Q: What does PBEsol give for K3B2Nb3O12 (space group #157) ((0001) plane strained biaxially by +2.4%, remaining dimensions unchanged)?
A: The mean distance to the closest neighbouring atom is 1.842 angstrom, the shortest center-to-vertex distance in the K coordination polyhedron is 2.849 angstrom and the distance from K to its farthest first-shell neighbor is 3.401 angstrom.

Q: What does PBEsol give for CsCl-type RuSi (space group #221) (sheared by +2.4% between the [001] and [110] axes)?
A: The mean distance to the closest neighbouring atom is 2.492 angstrom, the shortest center-to-vertex distance in the Si coordination polyhedron is 2.492 angstrom and the distance from Si to its farthest first-shell neighbor is 2.549 angstrom.

Q: What does PBE give for VInCs4P4 (space group #23) (sheared by +4.5% between the [010] and [100] axes)?
A: The mean distance to the closest neighbouring atom is 2.791 angstrom, the shortest center-to-vertex distance in the P coordination polyhedron is 2.317 angstrom and the distance from P to its farthest first-shell neighbor is 2.604 angstrom.

Task: estimate the PBE result for Zr2Fe4InAs (space group R-3m) (on the lattice of Ti2Fe4InAs).
Answer: mean distance to the closest neighbouring atom 2.485 angstrom and average of the 14 shortest interatomic distances from the Zr site 2.732 angstrom

Q: What does PBE give for Nowotny–Juza MgLiAs (ε = +1.5% along [001], all other strain components zero)?
A: The mean distance to the closest neighbouring atom is 2.700 angstrom, the shortest center-to-vertex distance in the Li coordination polyhedron is 2.700 angstrom and the distance from Li to its farthest first-shell neighbor is 2.700 angstrom.

Q: What does PBE give for ZnCd4Te5 (space group #44) ((001) plane strained biaxially by -4.5%, remaining dimensions unchanged)?
A: The mean distance to the closest neighbouring atom is 2.709 angstrom, the shortest center-to-vertex distance in the Cd coordination polyhedron is 2.772 angstrom and the distance from Cd to its farthest first-shell neighbor is 2.788 angstrom.

Q: What does PBEsol give for Pt3Co3Fe2 (space group #99) (in the Fe2Co3Ni3 lattice)?
A: The mean distance to the closest neighbouring atom is 2.371 angstrom and the average of the 12 shortest interatomic distances from the Pt site is 2.526 angstrom.

Q: What does r2SCAN+D3(BJ) give for Mo2SeTe3 (space group #11) (sheared by +3.38% between the [001] and [010] axes)?
A: The mean distance to the closest neighbouring atom is 2.665 angstrom, the shortest center-to-vertex distance in the Mo coordination polyhedron is 2.509 angstrom and the distance from Mo to its farthest first-shell neighbor is 2.871 angstrom.

Task: estimate the PBE result for Ga2NiO4 (space group #160) (ε = +2.25% along [0001], all other strain components zero).
Answer: mean distance to the closest neighbouring atom 1.975 angstrom, shortest center-to-vertex distance in the Ni coordination polyhedron 1.973 angstrom and distance from Ni to its farthest first-shell neighbor 2.116 angstrom

Q: What does PBE give for Ti2SnBa3O9 (space group #123) (in the Pb3SnTi2O9 lattice)?
A: The mean distance to the closest neighbouring atom is 2.152 angstrom and the average of the 12 shortest interatomic distances from the Ba site is 2.844 angstrom.

Task: estimate the PBEsol result for PdPtGe2 (space group #26) (ε = +3% along [001], all other strain components zero).
Answer: mean distance to the closest neighbouring atom 2.507 angstrom, shortest center-to-vertex distance in the Pt coordination polyhedron 2.493 angstrom and distance from Pt to its farthest first-shell neighbor 3.045 angstrom

Task: estimate the PBEsol result for Sn2AuCu2Ni (space group #107) (in the AgCu2AuSn2 lattice).
Answer: mean distance to the closest neighbouring atom 2.589 angstrom and average of the 9 shortest interatomic distances from the Ni site 2.710 angstrom

Task: estimate the PBE result for Sc7InN8 (space group R-3m) (+3.38% shear strain between [0001] and [1-100]).
Answer: mean distance to the closest neighbouring atom 2.230 angstrom, shortest center-to-vertex distance in the In coordination polyhedron 2.253 angstrom and distance from In to its farthest first-shell neighbor 2.363 angstrom

Task: estimate the PBE result for Ga2Sc5N7 (space group #166) (in the Sc5In2N7 lattice).
Answer: mean distance to the closest neighbouring atom 2.279 angstrom and average of the 6 shortest interatomic distances from the Ga site 2.251 angstrom

Q: What does PBE give for Ta10Ge3Si3 (space group #42) (ε = +3% along [001], all other strain components zero)?
A: The mean distance to the closest neighbouring atom is 2.658 angstrom, the shortest center-to-vertex distance in the Ta coordination polyhedron is 2.581 angstrom and the distance from Ta to its farthest first-shell neighbor is 3.553 angstrom.

Q: What does PBE give for Ga2S3 (space group #167) (in the Al2S3 lattice)?
A: The mean distance to the closest neighbouring atom is 2.360 angstrom and the average of the 6 shortest interatomic distances from the Ga site is 2.437 angstrom.

Q: What does PBE give for a nanosheet of Sb2SeTe2 (uniaxial ε = +1% along the shortest lattice translation)?
A: The mean distance to the closest neighbouring atom is 3.007 angstrom, the thickness t measured between outermost atomic centres is 7.069 angstrom, the shortest center-to-vertex distance in the Te coordination polyhedron is 3.000 angstrom, the distance from Te to its farthest first-shell neighbor is 3.007 angstrom and the in-plane transverse strain is -0.217 %.

Task: estimate the PBEsol result for GeSiO4 (space group #82) (ε = +2% along [001], all other strain components zero).
Answer: mean distance to the closest neighbouring atom 1.650 angstrom, shortest center-to-vertex distance in the Si coordination polyhedron 1.632 angstrom and distance from Si to its farthest first-shell neighbor 1.632 angstrom

Q: What does PBE+D3(BJ) give for GeCrTe3 (space group #148) ((0001) plane strained biaxially by +2%, remaining dimensions unchanged)?
A: The mean distance to the closest neighbouring atom is 2.611 angstrom, the shortest center-to-vertex distance in the Te coordination polyhedron is 2.628 angstrom and the distance from Te to its farthest first-shell neighbor is 2.764 angstrom.

Task: estimate the PBEsol result for a nanosheet of ZrHfSe4 (biaxial strain ε∥ = +1.6%).
Answer: mean distance to the closest neighbouring atom 2.676 angstrom, thickness t measured between outermost atomic centres 3.106 angstrom, shortest center-to-vertex distance in the Se coordination polyhedron 2.670 angstrom and distance from Se to its farthest first-shell neighbor 2.691 angstrom

Task: estimate the PBEsol result for YLuO3 (space group R3c) (+1.5% uniaxial strain along [11-20], other dimensions held).
Answer: mean distance to the closest neighbouring atom 2.195 angstrom, shortest center-to-vertex distance in the Lu coordination polyhedron 2.183 angstrom and distance from Lu to its farthest first-shell neighbor 2.301 angstrom

Q: What does rev-vdW-DF2 give for SnCdBr4 (space group #12) (in the CdSnCl4 lattice)?
A: The mean distance to the closest neighbouring atom is 2.783 angstrom and the average of the 3 shortest interatomic distances from the Br site is 2.843 angstrom.

Q: What does PBE give for Fe2Co4PbSi (space group R-3m) (+1% biaxial strain in the (0001) plane, other dimensions held)?
A: The mean distance to the closest neighbouring atom is 2.384 angstrom, the shortest center-to-vertex distance in the Si coordination polyhedron is 2.261 angstrom and the distance from Si to its farthest first-shell neighbor is 2.466 angstrom.

Q: What does PBE give for Y2TaPO8 (space group Cm) (on the lattice of La2TaPO8)?
A: The mean distance to the closest neighbouring atom is 1.896 angstrom and the mean first-shell distance at the Y site is 2.446 angstrom.